We ran r2SCAN on hexagonal SiSe<sub>2</sub> (silicon diselenide) in P6<sub>2</sub>22, No. 180 and found that its electron effective mass is 0.20 m_e.
We ran PBE on Ti3Pt2NiGe3 in I-4m2 (+1.2% biaxial strain in the (001) plane) (remark: doubtful) and found that its electron effective mass is 1.49 m_e.
We ran r2SCAN on HfSn3S8 in R-3m and found that its electron effective mass is 0.41 m_e.
We ran PBE on monoclinic BaSrTi<sub>2</sub>O<sub>6</sub> (BST50) in Cm, No. 8 and found that its electron effective mass is 1.16 m_e.
When HfGeO4 in P-4m2 (at 4 GPa) is calculated with PBE, the electron effective mass is 0.25 m_e.
When trigonal Li<sub>2</sub>PbMgP<sub>2</sub>O<sub>8</sub> in P-3, No. 147 (-1.6% strain applied along the [11-20] axis) is calculated with PBE (remark: doubtful), the electron effective mass is 1.97 m_e.
We ran PBEsol on monoclinic AlTaO<sub>4</sub> (aluminum tantalate) in C2/m, No. 12 (-2.25% strain applied along the [010] axis) (remark: doubtful) and found that its electron effective mass is 1.26 m_e.
We ran optB88-vdW on CdI2-type hafnium diselenide (+3.6% shear deformation between [11-20] and [0001]) (remark: doubtful) and found that its electron effective mass is 0.45 m_e.
We ran r2SCAN+D3(BJ) on monoclinic InTeI in P2<sub>1</sub>/c, No. 14 and found that its electron effective mass is 1.11 m_e.
We ran PBE on KBBF (KBe<sub>2</sub>BO<sub>3</sub>F<sub>2</sub>) and found that its electron effective mass is 0.59 m_e.
We ran r2SCAN+D3(BJ) on monoclinic Se<sub>3</sub>Cl<sub>2</sub> in P2<sub>1</sub>/c, No. 14 (+1.2% strain applied along the [100] axis) and found that its electron effective mass is 0.97 m_e.
When orthorhombic Al<sub>3</sub>P<sub>2</sub>As in Imm2, No. 44 is calculated with r2SCAN (remark: doubtful), the electron effective mass is 0.32 m_e.
We ran PBEsol on tetragonal InScAl<sub>2</sub>O<sub>6</sub> in I-42m, No. 121 and found that its electron effective mass is 0.52 m_e.
We ran PBE on rhombohedral MgTeO in R3, No. 146 and found that its electron effective mass is 0.50 m_e.
We ran PBEsol on monoclinic CuGaW<sub>2</sub>O<sub>8</sub> in C2/c, No. 15 ((100) plane strained biaxially by -2%) (remark: doubtful) and found that its electron effective mass is 1.78 m_e.
We ran optB88-vdW on In3AlN4 in Pm (+0.75% biaxial strain in the (100) plane) and found that its electron effective mass is 0.07 m_e.
When Ti3N2O3 in Cmc21 (+1.6% biaxial strain in the (001) plane) is calculated with PBE, the electron effective mass is 1.57 m_e.
We ran PBE+D3(BJ) on monoclinic W<sub>2</sub>MoS<sub>6</sub> in Cm, No. 8 ((001) plane strained biaxially by +1.2%) (remark: doubtful) and found that its electron effective mass is 0.62 m_e.
We ran WC on ScAlO3 in I4/mcm (at 16 GPa) and found that its electron effective mass is 1.06 m_e.
We ran PBE+D2 on triclinic Zr<sub>2</sub>Br<sub>5</sub>Cl<sub>3</sub> in P1, No. 1 (remark: doubtful) and found that its electron effective mass is 3.38 m_e.
When cubic Rb<sub>2</sub>AgBiCl<sub>6</sub> (rubidium silver bismuth chloride) in Fm-3m, No. 225 is calculated with TPSS, the electron effective mass is 0.38 m_e.
When trigonal In<sub>3</sub>GaSe<sub>3</sub>S in P3m1, No. 156 is calculated with r2SCAN+D3(BJ), the electron effective mass is 0.12 m_e.
We ran LDA on cubic K<sub>3</sub>NaLi<sub>4</sub>S<sub>4</sub> in P-43m, No. 215 and found that its electron effective mass is 0.35 m_e.
When tetragonal Zr<sub>2</sub>GeSiO<sub>8</sub> in I-4, No. 82 ((100) plane strained biaxially by -1%) is calculated with PBE (remark: doubtful), the electron effective mass is 1.60 m_e.
When Ca2TiSnO6 in Pmm2 is calculated with PBEsol, the electron effective mass is 1.75 m_e.
When gray selenium (-1.5% strain applied along the [11-20] axis) is calculated with r2SCAN+D3(BJ), the electron effective mass is 0.21 m_e.
When monoclinic GeSi<sub>11</sub> in Cm, No. 8 is calculated with PBE (remark: doubtful), the electron effective mass is 0.27 m_e.
We ran WC on zinc-blende AlP in F-43m (+1.6% biaxial strain in the (111) plane, other dimensions held) and found that its electron effective mass is 0.33 m_e.
We ran AM05 on cubic SrZrO<sub>3</sub> (SZO) in Pm-3m, No. 221 (lattice parameters set to SrTiO<sub>3</sub> values) and found that its electron effective mass is 0.42 m_e.
We ran PBE on orthorhombic Sc<sub>2</sub>InN<sub>3</sub> in Immm, No. 71 and found that its electron effective mass is 0.42 m_e.
We ran r2SCAN+D3(BJ)-ATM on monoclinic Na<sub>3</sub>LiNb<sub>4</sub>O<sub>12</sub> in C2, No. 5 and found that its electron effective mass is 2.94 m_e.
When GeSi2 in P3m1 (+2% uniaxial strain along [0001], other dimensions held) is calculated with LDA, the electron effective mass is 0.27 m_e.